Computed values

LiGaGe-type LiZnSb by DFT (r2SCAN) (remark: signs depend on the cell's orientation) → r33 Pockels coefficient 6.81 pm/V, r13 Pockels coefficient -2.91 pm/V, r51 Pockels coefficient -1.35 pm/V
Ba4SbPO (space group No. 107) by r2SCAN and r2SCAN+rVV10 (remark: signs depend on the cell's orientation) → r33 Pockels coefficient -5.45 pm/V, r51 Pockels coefficient 4.79 pm/V, r13 Pockels coefficient 3.37 pm/V
MgBeSi2As4 (space group I-4) by DFT (r2SCAN) (remark: signs depend on the cell's orientation) → r63 Pockels coefficient 1.73 pm/V, r41 Pockels coefficient 1.50 pm/V, r13 Pockels coefficient -0.43 pm/V, r51 Pockels coefficient -0.37 pm/V
CsNa3P4O12·4H2O (space group No. 44) by DFT (r2SCAN) (remark: signs depend on the cell's orientation) → r13 Pockels coefficient -1.58 pm/V, r42 Pockels coefficient 1.11 pm/V, r51 Pockels coefficient -0.91 pm/V, r23 Pockels coefficient 0.61 pm/V, r33 Pockels coefficient -0.50 pm/V
half-Heusler ScPdSb (space group F-43m) by DFT (r2SCAN) (remark: signs depend on the cell's orientation) → r41 Pockels coefficient 2.47 pm/V
ZnAlON (space group No. 29) by DFT (r2SCAN) (remark: signs depend on the cell's orientation) → r33 Pockels coefficient 1.87 pm/V, r23 Pockels coefficient -0.87 pm/V, r13 Pockels coefficient -0.58 pm/V, r42 Pockels coefficient -0.44 pm/V, r51 Pockels coefficient -0.28 pm/V
half-Heusler LuNiSb by DFT (r2SCAN) (remark: signs depend on the cell's orientation) → r41 Pockels coefficient 2.40 pm/V
Ga5P3Te2S (space group Pmm2) by DFT (r2SCAN) (remark: signs depend on the cell's orientation) → r51 Pockels coefficient 2.76 pm/V, r23 Pockels coefficient -2.65 pm/V, r42 Pockels coefficient -2.53 pm/V, r13 Pockels coefficient 2.40 pm/V, r33 Pockels coefficient 0.60 pm/V
TeSe5 (space group No. 5) by r2SCAN and r2SCAN+rVV10 (remark: signs depend on the cell's orientation) → r52 Pockels coefficient 0.65 pm/V, r41 Pockels coefficient 0.28 pm/V
NaAlP2S6 (space group No. 43) by DFT (r2SCAN) (remark: signs depend on the cell's orientation) → r13 Pockels coefficient 0.96 pm/V, r33 Pockels coefficient -0.90 pm/V, r23 Pockels coefficient 0.66 pm/V, r51 Pockels coefficient 0.62 pm/V, r42 Pockels coefficient -0.05 pm/V
BiGaO3 (space group No. 8) by DFT (r2SCAN) (remark: signs depend on the cell's orientation) → r51 Pockels coefficient -1.84 pm/V, r13 Pockels coefficient 1.10 pm/V, r23 Pockels coefficient -0.49 pm/V, r53 Pockels coefficient -0.32 pm/V
AgAlSeS (space group No. 9) by DFT (r2SCAN) (remark: signs depend on the cell's orientation) → r62 Pockels coefficient 0.09 pm/V, r33 Pockels coefficient 0.08 pm/V, r11 Pockels coefficient 0.06 pm/V, r21 Pockels coefficient -0.05 pm/V